DFT results

crystal & case & functional & remark & result \\
\hline
InGaZnO₄ with an amorphous structure & O atom (bonded to 3 In and 2 Ga at 1.92 to 2.54 Å), defect-free, quenched sample 2 & r2SCAN meta-GGA & such values missed their lab check; a learned potential made the glass; the sign means little, as η is near 1 & oxygen-17 quadrupolar coupling C_Q 2.49 MHz; asymmetry ηQ of the quadrupole coupling tensor 0.97 \\
MoO₂Cl₂ on the bare In₂O₃(111) surface, bixbyite structure & coverage 0.56 per nm², intact & r²SCAN+rVV10 & at best metastable, as a reacted form is lower in r2SCAN+rVV10 & sum of the net atomic Bader charges over the adsorbate -0.19 e; vacuum level shift ΔE_vac due to adsorption 0.43 eV \\